{"formula": "glassy Te0.39Sb0.36Se0.25", "xc": "r²SCAN+rVV10", "remark": "a learned potential made the glass", "dielectric constant (electronic part)": 17.0, "static permittivity ε_s": 53.0}